Calculated properties

formula; symmetry; system; method; remark; result
BiSnAu; R-3m, no. 166; -; r²SCAN+D3(BJ); -; N(E) within ~0.2 eV of EF 0.440 states/eV per atom
PbAlTe3; P-31m, no. 162; -; PBEsol+D3; -; N(E) within ~0.2 eV of EF 0.632 states/eV per atom
Ru2BiO6; P-31m; +2% biaxial strain in the (0001) plane; r2SCAN; doubtful: the average over energy may be far from the value at the Fermi level itself, and can even change the other way; N(E) within ~0.2 eV of EF 0.767 states/eV per atom
Al2NiCo3; Cm, no. 8; +1.6% (100) biaxial strain, out-of-plane dimension fixed; PBEsol; -; "N(E) within ~0.2 eV of EF 1.100 states/eV per atom; spin polarisation near the Fermi level -44.17 %; largest atomic spin magnetic moment 1.185 Bohr magnetons; strain-induced change in total energy 6.211 meV atom⁻¹; half-trace of the in-plane stress tensor (compression negative) 5.343 GPa"
Al4FeY2Ge2; I4/mmm, no. 139; -; optPBE-vdW; -; N(E) within ~0.2 eV of EF 0.425 states/eV per atom
Ta2Si; I4/mcm, no. 140; +1.6% strain along the [100] axis, no transverse cell relaxation; OFR2; -; N(E) within ~0.2 eV of EF 0.547 states/eV per atom
Ni2PtPdW2; P4mm, no. 99; -; vdW-DF-cx; -; N(E) within ~0.2 eV of EF 0.875 states/eV per atom
MgScAg2; P4/mmm; -; SG4; -; "N(E) within ~0.2 eV of EF 0.584 states/eV per atom; mean Fermi speed 5.666 10⁵ m/s"
WVGe4; C2/m, no. 12; -; vdW-DF2; -; N(E) within ~0.2 eV of EF 0.485 states/eV per atom
AgPdBr6; C2/m, no. 12; +1% (001) biaxial strain; TASK; -; N(E) within ~0.2 eV of EF 0.351 states/eV per atom
WRu2Ni3Al4; P4mm; -; PBEsol; -; N(E) within ~0.2 eV of EF 0.610 states/eV per atom
TiRh; P4/mmm; +1% biaxial strain in the (001) plane; AM05; -; "N(E) within ~0.2 eV of EF 1.293 states/eV per atom; mean Fermi speed 3.471 10⁵ m/s"
Ta4NbMo5; P4/mmm; -; SCAN; -; N(E) within ~0.2 eV of EF 0.623 states/eV per atom
AuFe2Y3; P4/mmm, no. 123; same cell size and shape as Y3Ru2Au; PBEsol; -; "N(E) within ~0.2 eV of EF 1.327 states/eV per atom; spin polarisation near the Fermi level -58.91 %; largest atomic spin magnetic moment 1.781 Bohr magnetons"
Ni2Ge; P-62m; -; HISS+SOC; doubtful; N(E) within ~0.2 eV of EF 0.186 states/eV per atom
Zr5Cd2C3; R-3m; -; r2SCAN; -; "N(E) within ~0.2 eV of EF 0.426 states/eV per atom; polycrystalline shear modulus in the Voigt-Reuss-Hill approximation 61.84 GPa; VRH Young's modulus 158.8 GPa; C11 267.5 GPa; C12 79.53 GPa; C13 55.16 GPa"
rhombohedral NiLaO3; -; +1.5% (0001) biaxial strain; HSE06; -; "N(E) within ~0.2 eV of EF 0.237 states/eV per atom; strain-induced change in total energy 5.172 meV atom⁻¹; half-trace of the in-plane stress tensor (compression negative) 4.916 GPa"
CuIrTi2Zr2; P4/mmm, no. 123; -; PBEsol; -; N(E) within ~0.2 eV of EF 0.587 states/eV per atom
Ni2Co4WMo; Cmmm, no. 65; -1.2% (010) biaxial strain; v2-sregTM; -; N(E) within ~0.2 eV of EF 1.105 states/eV per atom
Al2Co4MoTa; P4/mmm, no. 123; -; LDA; -; "N(E) within ~0.2 eV of EF 0.964 states/eV per atom; spin polarisation near the Fermi level -28.68 %; largest atomic spin magnetic moment 0.805 Bohr magnetons"
AlCoMg2; P6_3/mmc, no. 194; same cell size and shape as Mg2PtAl; PBEsol; -; "N(E) within ~0.2 eV of EF 0.842 states/eV per atom; polycrystalline shear modulus in the Voigt-Reuss-Hill approximation 30.18 GPa; VRH Young's modulus 77.05 GPa; C11 103.7 GPa; C12 49.83 GPa; C13 35.54 GPa"
Al3Ni; Pmmm, no. 47; +1.6% (001) biaxial strain, out-of-plane dimension fixed; LDA; -; "N(E) within ~0.2 eV of EF 0.394 states/eV per atom; mean Fermi speed 7.818 10⁵ m/s; strain-induced change in total energy 5.866 meV atom⁻¹; half-trace of the in-plane stress tensor (compression negative) 4.152 GPa"
InAgGd; P-62m, no. 189; -; PBEsol+SOC; -; "N(E) within ~0.2 eV of EF 0.698 states/eV per atom; largest atomic spin magnetic moment 6.765 Bohr magnetons; largest magnitude of the atomic orbital moment μL 0.086 Bohr magnetons"
Sb2InSn; P4/mmm; -; r2SCAN; doubtful: the k-mesh, or the interpolation on it, may be too coarse; "N(E) within ~0.2 eV of EF 0.507 states/eV per atom; mean Fermi speed 8.356 10⁵ m/s"